First-principles data

At the harmonic transition-state theory on rev-vdW-DF2 level, the reaction RhH(PF3)4* + H* → Rh(PF3)4* + H2* on Al/Rh-terminated RhAl(110) (remark: this method missed its lab check on barriers; the barrier may be too low, as DFT didn't follow the whole path) shows a lg(k_f/s⁻¹) at 200 °C, site-normalised, unit coverages of 6.5, a lg(k_f/s⁻¹) at 300 °C, site-normalised, unit coverages of 7.7, a lg(k_f/s⁻¹) at 400 °C, site-normalised, unit coverages of 8.7 and a log10 k_b (s⁻¹ per site, unit coverages) at 300 °C of 0.0.
According to ωB97M-V//ωB97X-D3(BJ), cleavage of the TiCl(NH2)–NH2 bond in gas-phase TiCl(NH2)2 (remark: not checked against measurements) has a D_0 of 3.97 eV.